First-principles data

crystal  space group  system  functional  remark  result
La2Ir4InAs3  P-4m2  -  r2SCAN+SOC  -  average DOS within approximately ±0.4 eV of the Fermi level 0.463 states/eV per atom
CaZn(11-20) slab  R-3m  8.7 Å film  HSEsol  doubtful: it includes the strain energy of another functional's geometry  γ_surf 0.8 J/m2